DFT results

[G₀W₀@r²SCAN] Ba2AgF7 in C2/m: calculated excess of the least direct gap over the band gap by G0W0, before the exciton = 0.01 eV